Computed values

Ni₂SbTe (P6̄m2) by GGA-PBEsol => mass per unit volume 8.81 g/cm3, decomposition energy (negative if stable) 13 meV atom⁻¹, DOS at EF 0.61 per eV per atom
CuCrSe2 (R3m) by r²SCAN => enthalpy of formation -0.6 eV/atom